crystal; space group; theory; atomic volume [A^3/atom]
tetragonal Pt5HgAs (platinum mercury arsenide); P4/mmm; r2SCAN; 16.6
hexagonal CsBaIrH6 (cesium barium iridium hydride); P63mc; r2SCAN; 15.3